At the r²SCAN level, the (100) surface of SrRhSn [P4/nmm] (6.7 Å film) shows an average nearest-neighbour interatomic distance of 2.779 Å, a film thickness (nucleus to nucleus) of 5.052 Å and a shortest interatomic contact of 2.570 Å.

According to r2SCAN+D3(BJ), a two-dimensional (2D) nanosheet of rhombohedral SnAsSe$_{3}$ [R3m, no. 160] (layer count 2) has a density of states within about 0.2 eV of the Fermi energy of 0.489 states/eV per atom.

At the PBEsol level, monoclinic AgAu$_{3}$Sn [C2/c, no. 15] shows a density of states within about 0.4 eV of the Fermi energy of 0.280 states/eV per atom.

According to mBEEF, a Cl$_{\mathrm{Ge}}$ center in rhombohedral GeAs$_{2}$Te$_{4}$ [R$\bar{3}$m, no. 166] (1/4 substitution) (remark: doubtful: it includes the strain energy of another functional's geometry) has a substitutional energy of 0.51 eV.

According to BEEF-vdW, a Zn$_{\mathrm{Ga}}$ center in tetragonal TiCoPdGa [I$\bar{4}$m2, no. 119] (1/8 substitution) has a density of states within about 0.4 eV of the Fermi energy of 0.559 states/eV per atom.

At the PBEsol+DMFT level, α-Cu3V2O8 [P-1] shows a maximum long-time d-shell magnetic moment in the paramagnetic phase of 0.876 μB and a maximum instantaneous local moment of a d shell of 0.963 μB.

According to vdW-DF3-opt1, a H$_{\mathrm{i}}$[0] center in hexagonal La$_{2}$PtPdP$_{2}$ [P$\bar{6}$m2, no. 187] (24-atom host supercell, chemical potentials taken from the elemental phases) (remark: doubtful: it includes the strain energy of another functional's geometry) has a formation enthalpy of 0.00 eV.

At the PBEsol+DMFT level, the (10-10) surface of Nb2ZnAl3 [P63/mmc] (4.4 Å film) shows a maximum long-time d-shell magnetic moment in the paramagnetic phase of 0.253 μB, a maximum instantaneous local moment of a d shell of 1.790 μB and a mass enhancement m*/m of 1.136.

According to HSE06, the (010) surface of In4AlP2Sb3 [Cm] (8.7 Å film) has a CBM depth below vacuum of 3.67 eV.

According to HSE06, an In$_{\mathrm{Sn}}$ center in monoclinic K$_{2}$SnHfSe$_{4}$ [P2/m, no. 10] (1/4 substitution) (remark: doubtful: it includes the strain energy of another functional's geometry) has a substitutional energy of 0.15 eV.

According to PBEsol, tetragonal Nb$_{14}$MoIn [P4/mmm, no. 123] has a density of states within about 0.4 eV of the Fermi energy of 1.061 states/eV per atom.

At the HISS level, an orthorhombic BaY$_{3}$Ru(001) slab [Pmma, no. 51] (film thickness 19.9 Å) shows a density of states within about 0.2 eV of the Fermi energy of 0.854 states/eV per atom.

According to HSE06, Sb substituting for Ge (next to 2 Ge and 2 Sn) in Sn5Ge5Si2 [Pm] (1 in 10) (remark: doubtful: it includes the strain energy of another functional's geometry) has a substitutional energy of 0.50 eV.

According to GAM, monoclinic RbCaBrI$_{2}$ [P2$_{1}$/m, no. 11] has a conduction-band effective mass of 0.35 m0.

At the LDA level, Pd4CuSn [C2/m] (remark: doubtful: it includes the strain energy of another functional's geometry) shows an E$_{f}$ of -0.30 eV atom⁻¹.

According to HSE06, the (100) surface of BaSe2S [P-421m] (3.5 Å film) has a surface energy γ of 0.41 J/m2.

At the HSE06 level, a tetragonal BaBe$_{2}$N$_{2}$(101) slab [I4/mcm, no. 140] (film thickness 4.7 Å) shows an average nearest-neighbour interatomic distance of 1.705 Å, a film thickness (nucleus to nucleus) of 3.157 Å and a shortest interatomic contact of 1.480 Å.

At the SevenNet-0 (machine-learned potential) level, K2Ni4Te3Se [Amm2] shows a modulus of rigidity (Hill average) of 7.00 GPa, an E$_{Hill}$ of 19.18 GPa, a highest Gamma-point phonon wavenumber of the calculated cell of 272.9 1/cm, a ν$_{VRH}$ of 0.371, a longitudinal sound speed in the polycrystalline material of 2.566 km/s and a S-wave velocity of the polycrystalline material of 1.162 km/s.

At the BEEF-vdW level, a tetragonal Ir$_{2}$NiO$_{6}$(001) slab [P4$_{2}$/mnm, no. 136] (film thickness 18.5 Å) (remark: doubtful: it includes the strain energy of another functional's geometry) shows a surface energy γ of 2.22 J/m2.

According to LDA, an orthorhombic CsLi$_{2}$Sb(100) slab [Pmmn, no. 59] (film thickness 4.8 Å) (remark: doubtful: it includes the strain energy of another functional's geometry) has a surface energy γ of 0.46 J/m2.

According to r²SCAN, Ca2Ag2Al5Ga [Amm2] has an E$_{f}$ of -0.35 eV atom⁻¹.

According to r²SCAN, a Vac$_{\mathrm{Zr}}$[0] center in tetragonal Li$_{2}$CaZrAs$_{4}$ [P4mm, no. 99] (supercell size: 32 atoms) has an average outward displacement of the defect's nearest neighbors of 0.033 Å and a largest host-atom relaxation distance of 0.133 Å.

According to r2SCAN+SOC, a tetragonal LaRuNAs(100) slab [P4/nmm, no. 129] (film thickness 4.0 Å) (remark: doubtful: it includes the strain energy of another functional's geometry) has a surface energy γ of 1.19 J/m2.

At the r²SCAN level, a Cd$_{\mathrm{Ga}}$ center (site 2 of 6) in trigonal Ga$_{6}$As$_{5}$Sb [P3m1, no. 156] (1/18 substitution) shows a cell length a of 4.073 Å, a cell parameter along the c axis of 19.99 Å, a mean distance between the dopant and its 4 nearest neighbours of 2.601 Å and a relative variation of the volume per atom of 0.901 %.